DFT (r2SCAN) gives Hf$_{2}$N$_{2}$Po (P4$_{2}$/nmc) a net magnetic moment μ of 0.00 μB per atom.
r2SCAN+rVV10 predicts that ScSiTe3 (R-3) has a net magnetic moment μ of 0.00 μB per atom.
DFT (r2SCAN) predicts that Na$_{2}$Mo$_{3}$O$_{10}$ (C2/c) has a net magnetic moment μ of 0.00 μB per atom.
HSE06+D3 predicts that PdMo$_{13}$S$_{26}$ (P-1) has a net magnetic moment μ of 0.00 μB per atom.
r2SCANh gives Cu$_{2}$MgSiSe$_{3}$S (Cm) a net magnetic moment μ of 0.00 μB per atom.
DFT (r2SCAN) gives NiAs-type aluminum arsenide (P6$_{3}$/mmc) a net magnetic moment μ of 0.00 μB per atom.
r2SCAN+U predicts that Ac$_{3}$FeAl$_{2}$O$_{9}$ (P-3m1) has a net magnetic moment μ of 0.00 μB per atom.
DFT (r2SCAN) predicts that ThPa$_{2}$C$_{2}$O$_{3}$ (R3m) has a net magnetic moment μ of 0.00 μB per atom.
DFT (r2SCAN) predicts that InSi$_{32}$Sb$_{8}$ (R-3m) has a net magnetic moment μ of 0.00 μB per atom.
DFT (r2SCAN) gives CsRbCa$_{2}$HfNb$_{2}$O$_{10}$ (P2$_{1}$) a net magnetic moment μ of 0.00 μB per atom.
r2SCAN+rVV10 predicts that AcCdAsSe (I-4m2) has a net magnetic moment μ of 0.00 μB per atom.
DFT (r2SCAN) gives VIr$_{2}$N (R3m) (remark: the magnetic order is undecided) a net magnetic moment μ of 0.04 μB per atom.
DFT (r2SCAN) gives Co$_{3}$Ga$_{7}$ (Im-3m) a net magnetic moment μ of 0.00 μB per atom.
DFT (r2SCAN) predicts that Ag$_{4}$Hg$_{4}$V$_{3}$O$_{12}$(AsO$_{4}$) (Pm) has a net magnetic moment μ of 0.00 μB per atom.
DFT (r2SCAN) gives NaFePt$_{2}$ (Pnma) a net magnetic moment μ of 0.00 μB per atom.
DFT (r2SCAN) gives Fe$_{3}$Ni (Cmmm) a net magnetic moment μ of 2.21 μB per atom.
r2SCAN+rVV10 predicts that Li2MgZn5In10Te4Se18 (C2) has a net magnetic moment μ of 0.00 μB per atom.
r2SCAN+rVV10 predicts that Cs2Au (R3m) (remark: the magnetic order is undecided) has a net magnetic moment μ of 0.17 μB per atom.
DFT (r2SCAN) gives MgAlSi2Te6 (P312) a net magnetic moment μ of 0.00 μB per atom.
r2SCAN+rVV10 predicts that ZnGaSbTe (Pmn2$_{1}$) has a net magnetic moment μ of 0.00 μB per atom.
DFT (r2SCAN) predicts that Mo$_{2}$CuZn$_{2}$Ga (C2/m) has a net magnetic moment μ of 0.00 μB per atom.
DFT (r2SCAN) gives Hf$_{4}$Ir$_{2}$Pd$_{2}$Sn$_{2}$SbAs (C2) a net magnetic moment μ of 0.00 μB per atom.
DFT (r2SCAN) gives V$_{4}$TcRu (Cmmm) a net magnetic moment μ of 0.00 μB per atom.
DFT (r2SCAN) gives Hf$_{4}$GaGe (I422) a net magnetic moment μ of 0.00 μB per atom.